First-principles data

compound; space group; theory; electronic density of states near the Fermi level (within about 0.4 eV) [states/eV per atom]
NbW2ReS8; Pmm2; TPSS; 0.345